DFT results

At the PET-OMat-S (machine-learned potential) level, the (001) surface of Ti3CN2 [Immm] (9.1 Å film) shows a surface energy of 2.5 J/m2.
According to EAM (force field), a (111) slab of nickel (Ni) (d$_{slab}$ = 17.8 Å) has a surface energy of 1.4 J/m2. In experiments on Ni (Fm-3m), the mean surface energy is 2.28 J/m² (solid-vapor surface).